When an As dopant on an Al site in aluminum nitride (charge state -1, 1 unpaired electron) is calculated with DFT-PBEsol (remark: from a small supercell, whose images affect the defect strongly), the on-site force constant of As (softest direction) is 8.8 eV/Å², the on-site force constant of As (intermediate direction) is 13.0 eV/Å² and the on-site force constant of As (stiffest direction) is 13.6 eV/Å².